Formula & Space group & Case & Functional & Result \\
\hline
titanium bromide (TiBr$_3$) & R$\bar{3}$ & double counting: following, kelvin: 600 & PBEsol+DMFT at 600 K & share of the density of states projected onto magnetic ions at the poorer gap edge in dynamical mean-field theory (0 if there is no gap or a wide band sets it) 86 % \\
lithium iron oxide (LiFeO$_2$) & Pna2$_1$ & - & GGA-PBE & atomic volume 11.2 Å^3/atom \\
Au$_2$C$_4$Cs$_2$N$_4$Pt & C2/m & - & r2SCAN, harmonic & lowest zone-centre optical mode frequency calculated with r2SCAN (negative if imaginary) 17 cm^-1; ω$_{max}$(Γ) (r2SCAN, no LO-TO splitting) 2209 cm^-1; r2SCAN minimum phonon frequency ω$_{min}$ over cell-doubling modes (< 0 if imaginary) -24 cm^-1; softest unstable phonon frequency calculated with the r2SCAN functional (negative, or 0 if there is none) -24 cm^-1; phonon cutoff frequency from r2SCAN 2211 cm^-1 \\
CaFNa$_3$O$_8$S$_2$ & I222 & - & GGA-PBEsol & formation enthalpy -2.12 eV per atom \\
Rb2BaOs2O7 & I4/mmm & - & r²SCAN & largest local moment 1.00 μ_B; magnetisation μ$_{0M}$ 0.00 T; lowest energy among non-FM spin configurations, referenced to FM -215 meV per magnetic atom \\
barium mercury antimonide (BaHg$_2$Sb$_2$) & Pnma & - & r²SCAN & atomic volume 31.8 Å^3/atom \\
ruthenium phosphide (RuP$_3$) & C2/c & - & HSE & formation enthalpy -0.65 eV per atom \\
Fe$_2$GeNi$_3$O$_8$ & R$\bar{3}$m & transition: Curie & r2SCAN fit to orders & mean-field T$_C$ from exchange constants fitted to the energies of magnetic configurations 694 K \\
LaTaO4 & P2/c & - & DD-r2SCANH with spin-orbit coupling & bandgap difference (lowest direct − fundamental, DD-r2SCANH) 0.25 eV \\
La$_2$Ni$_2$In intermetallic & P4/mbm & - & r²SCAN & theoretical density 7.52 g/cm³; energy above the lowest-energy combination of other phases 16 meV/atom; cohesive energy of the solid 4.35 eV per atom; total DOS at the Fermi energy 0.68 per eV per atom \\
thallium silver vanadium selenide (Tl$_2$AgVSe$_4$) & Fddd & - & r2SCAN+rVV10 & net magnetization 0.00 μ_B/atom \\
Li2CdSi & R-3m & - & r²SCAN & theoretical density 4.02 g/cm³; energy above the lowest-energy combination of other phases 37 meV/atom; cohesive energy of the solid 2.43 eV per atom; total DOS at the Fermi energy 0.08 per eV per atom \\
barium indium gallium hydride (BaInGaH$_2$) & P3m1 & - & r²SCAN & atomic volume 19.4 Å^3/atom \\
Ba2PdO3 & Immm & - & GGA-PBE & theoretical density 6.65 g/cm³; energy above the lowest-energy combination of other phases -55 meV/atom; cohesive energy of the solid 4.78 eV per atom; total DOS at the Fermi energy 0.13 per eV per atom \\
silver manganese oxide (AgMnO$_4$) & Imma & - & r²SCAN & net magnetization 0.00 μ_B/atom \\
V3BrCl5 & Cm & - & HSE & calculated minimum direct band gap 3.71 eV \\